How well do first-principles methods describe DyTlSe2 (R-3m)?

### Lattice constant c
| source | value | notes |
|---|---|---|
| GGA-PBEsol | 22.66 Å | calculated |
| measured | 23.13 Å | α-NaFeO2 type |
| measured | 23.08 Å | α-NaFeO2 type |

### Lattice constant a
| source | value | notes |
|---|---|---|
| GGA-PBEsol | 4.113 Å | calculated |
| measured | 4.19 Å | α-NaFeO2 type |

### Density
| source | value | notes |
|---|---|---|
| HSE06+D3 | 7.96 g/cm³ | calculated |
| r²SCAN | 7.51 g/cm³ | calculated |
| r2SCAN+rVV10 | 7.68 g/cm³ | calculated |
| HSE | 7.48 g/cm³ | calculated |
| GGA-PBEsol | 7.875 g/cm³ | calculated |
| r2SCANh | 7.53 g/cm³ | calculated |
| measured | 7.44 g/cm³ | α-NaFeO2 type, X-ray |